With DFT-PBEsol, we obtain for orthorhombic Mo2W3 (space group Fmmm) (+1.5% axial strain along [001] at fixed cross-section) a density of electronic states g(E) within roughly 0.2 eV on either side of the Fermi level of 0.544 states/eV per atom and a uniaxial stress (tension positive) of 7.082 GPa. With TM, we obtain for orthorhombic Ga6MnOs6 (space group Immm) a theoretical electronic band gap of 0.00 eV. With DFT-PBEsol, we obtain for trigonal Co4Fe2MnPt2 (space group P3m1) (biaxial ε_∥ = -1%, (0001) plane) an atomic volume of 11.9 Å³ per atom. Calculations on cubic LaMg2Sr (space group Fm-3m) with DFT (LDA) yield a theoretical electronic band gap of 0.00 eV. With DFT-PBEsol, we obtain for tetragonal InPd3Zn2 (space group P4/mmm) (remark: without LO-TO splitting) a highest phonon wavenumber at q = 0 (without LO–TO splitting) of 196 1/cm. With EV93, we obtain for triclinic C18H16N2O4 (space group P-1) (at 1.5 GPa) (remark: doubtful) a directionally averaged hole effective mass (harmonic mean) of 7.083 mₑ. Calculations on tetragonal CoIn8Zr2 (space group P4/mmm) with PET-OMat-S (machine-learned potential) yield a modulus of rigidity (Hill average) of 30.58 GPa, a modulus of elasticity (Hill average) of 80.95 GPa, an elastic modulus C11 of 117.5 GPa, an elastic modulus C12 of 50.38 GPa, an elastic modulus C13 of 59.85 GPa and an elastic modulus C33 of 113.8 GPa. With r2SCAN+D3(BJ), we obtain for trigonal Al3Ga5SSe7 (space group P3m1) (at 2 GPa) an effective mass of electrons of 0.60 mₑ. With SOGGA, we obtain for orthorhombic SnTa5 (space group Cmmm) an atomic volume of 18.0 Å³ per atom. With DFT-PBEsol, we obtain for orthorhombic Co3Mo3Ni2 (space group Pmm2) (remark: without LO-TO splitting) a highest phonon wavenumber at q = 0 (without LO–TO splitting) of 326 1/cm. Calculations on rhombohedral La2NiO6V (space group R-3) (at 1.5 GPa) with r2SCAN+rVV10 yield a net magnetization of 0.10 μB per atom. Calculations on rhombohedral F6Rb3Sb (space group R3) (biaxial ε_∥ = -1%, (0001) plane) with SevenNet-l3i5 (machine-learned potential) yield an atomic volume of 21.9 Å³ per atom. Calculations on cubic AuCr2Se4 (space group Fd-3m) with DFT (r2SCAN) yield an atomic volume of 21.5 Å³ per atom. With DFT-PBEsol, we obtain for trigonal Cl6CsHgTl (space group P312) (+2% [11-20] uniaxial strain) a total energy per atom referenced to zero strain of 0.360 meV/atom and a uniaxial stress (tension positive) of 0.178 GPa. Calculations on trigonal PtS3Se3Sn2 (space group P3m1) (biaxial ε_∥ = -0.8%, (0001) plane) with SCAN0 yield a theoretical electronic band gap of 1.92 eV. With SCAN, we obtain for a sheet of WMoO6 (-1% biaxial strain in its plane) (remark: doubtful) an E_vac − E_VBM of 9.09 eV.